formula & symmetry & theory & average electron effective mass [m_e] \\
\hline
SnGe3TeSe3 & Pm & rVV10 & 0.38 \\
Sn2GeSiO8 & P-4m2 & LAK & 0.42 \\